First-principles data

formula  space group  system  theory  remark  result
LuBiO3  C2/c, monoclinic  small hole polaron  r²SCAN  -  trapping energy 0.51 eV; level above valence band 1.33 eV; distortion energy 0.82 eV
beta-anhydrous magnesium sulfate  -  substitutional lithium on the magnesium site  r²SCAN with HSE06 band edges  further charges may be stable  unpaired electrons (charge 0) 1; unpaired electrons (charge -1) 0.00
alpha-tin(II) oxide  P4/nmm, tetragonal  substitutional gallium on the tin site complexed with a vacant oxygen site  HSE  shallow levels aren't counted  highest stable charge 1 e; lowest stable charge -1 e
sulvanite-type copper tantalum sulfide  P-43m, cubic  substitutional chlorine on the sulfur site, in the growth limit that most favours this defect  r²SCAN with HSE06 band edges  -  formation energy with Fermi level in mid gap 1.40 eV